First-principles data

At the PBE level, a neutral Sn vacancy in SnSiO4 in C2221 (24-atom cell) (remark: doubtful: the cell isn't fully relaxed) shows a net spin moment of the cell of 0.000 μB and a largest spin moment on one atom of 0.597 μB. According to r2SCAN, a neutral O vacancy in WO3 in Pm-3m (32-atom cell) (remark: doubtful: the moment doesn't fit the electron count, so bands are partly filled on this k-mesh) has a net spin moment of the cell of 0.665 μB and a largest spin moment on one atom of 0.147 μB. At the r2SCAN level, Sn substituting for Bi in LuBiAl2O6 in R3 (1 in 4) shows a net spin moment of the cell of 1 μB and a largest spin moment on one atom of 0.366 μB. At the r2SCAN level, the point defect $\mathrm{Ta_{Th}}$ in zircon thorium germanate (1 out of 6) shows a net spin moment of the cell of 1 μB. According to PBEsol, the neutral point defect $\mathrm{V_{Zr}}$ in tetragonal ordered Hf$_{0.5}$Zr$_{0.5}$O$_2$ in P-4m2 (biaxial ε$_∥$ = -0.75% on (001), 24 atoms/cell) has a net spin moment of the cell of 4 μB and a largest spin moment on one atom of 0.516 μB. According to PBEsol, the neutral point defect $\mathrm{H_{i}}$ in monoclinic ordered Si$_{0.5}$Ge$_{0.5}$ in P2$_1$ (32-atom simulation cell) (remark: doubtful) has a net spin moment of the cell of 0.002 μB and a largest spin moment on one atom of 0.000 μB. At the r2SCAN level, P substituting for O in CsBe2BO3F2 in R32 (1 in 12) shows a net spin moment of the cell of 1 μB and a largest spin moment on one atom of 0.207 μB. At the r2SCAN+rVV10 level, Bi substituting for Ge in GeSiO4 in P21/c (1 in 8) shows a net spin moment of the cell of 1 μB and a largest spin moment on one atom of 0.144 μB. At the r2SCAN+D3(BJ) level, a neutral Br interstitial in CsAlBr4 in Pnma (24-atom cell) shows a net spin moment of the cell of 1 μB and a largest spin moment on one atom of 0.468 μB. At the PBE+D3(BJ) level, the point defect $\mathrm{Sb_{Te}}$ in orthorhombic ordered W$_{0.75}$Mo$_{0.25}$Se$_{1.5}$Te$_{0.5}$ in Pmm2 (1 out of 4) (remark: doubtful: the moment doesn't fit the electron count, so bands are partly filled on this k-mesh) shows a net spin moment of the cell of 0.602 μB and a largest spin moment on one atom of 0.075 μB. According to r2SCAN+rVV10, a neutral N vacancy (site 3 of 4) in Ge3N4 in P31c (28-atom cell) (remark: doubtful) has a net spin moment of the cell of 0.335 μB and a largest spin moment on one atom of 0.033 μB. At the WC level, the point defect $\mathrm{Co_{Li}}$ in tetragonal KLiTe in P4/nmm (12.5% Co-doped, under +1.5% (001) epitaxial strain) shows a net spin moment of the cell of 2 μB and a largest spin moment on one atom of 1.834 μB.